rev-vdW-DF2 run on ordered SnSe₀.₅Te₀.₅ (P2₁/m, monoclinic), in the unit cell of Ge₂SeTe finished: DOS within ~0.2 eV of EF = 0.189 states/eV per atom
BEEF-vdW run on PbCoGdSi₂ (Aem2, orthorhombic) finished: DOS within ~0.2 eV of EF = 0.461 states/eV per atom, near-EF spin polarization = -9.73 %, largest single-site spin moment (m_max) = 6.712 Bohr magnetons
DFT (PBEsol) run on Pb2MoO4 (I4/mmm) finished: DOS within ~0.2 eV of EF = 0.407 states/eV per atom
PBEsol+SOC run on Ni₅Co (P4/mmm, tetragonal), (001) plane strained biaxially by +1.5% finished: DOS within ~0.2 eV of EF = 1.438 states/eV per atom, largest single-site spin moment (m_max) = 1.682 Bohr magnetons, maximum absolute local orbital moment = 0.076 Bohr magnetons
mBEEF run on Ga₂Zr₄S (C2/m, monoclinic) finished: DOS within ~0.2 eV of EF = 0.701 states/eV per atom
DFT (PBEsol) run on CoMn (Pm3̄m, cubic) finished: DOS within ~0.2 eV of EF = 0.900 states/eV per atom, mean Fermi speed = 3.222 10⁵ m/s, near-EF spin polarization = 81.13 %, largest single-site spin moment (m_max) = 2.732 Bohr magnetons
DFT (r2SCAN) run on SnCoCuAg (Pmmm, orthorhombic) finished: DOS within ~0.2 eV of EF = 0.620 states/eV per atom, mean Fermi speed = 3.834 10⁵ m/s
PBEsol+SOC run on AlAgPtRu (F4̄3m, cubic) finished: DOS within ~0.2 eV of EF = 1.205 states/eV per atom, largest single-site spin moment (m_max) = 0.394 Bohr magnetons, maximum absolute local orbital moment = 0.066 Bohr magnetons